[DFT (PBEsol)] monoclinic La2NaSSe3Tl [C2/m], C2/m order with 42% unlike pairs: energy relative to the ordered Pm structure = 4.392 meV per atom
[PBEsol+DMFT] hexagonal Y3Rh2AuIn3 intermetallic [P-62m]: calculated energy gap = 0.00 eV